Formula  Space group  Functional  Result
Cs2Zn2Sb4Te9  No. 12  HSEsol  volume per atom 35.5 Å³/atom
BaRuF5  No. 19  HSE  theoretical band gap 2.63 eV
RuSF2  No. 166  r²SCAN+rVV10  magnetization M 0.00 μB per atom
Ti3MnRu2O  No. 227  a learned potential, on a structure that the potential relaxed and DFT didn't  MLIP-relaxed volume (no DFT relaxation) 13.22 Å³/atom; E_f (MLIP energy and geometry, not DFT-relaxed) -1.028 eV/atom; MLP-predicted formation energy with respect to competing phases for a structure relaxed by the MLP only, without DFT 205 meV atom⁻¹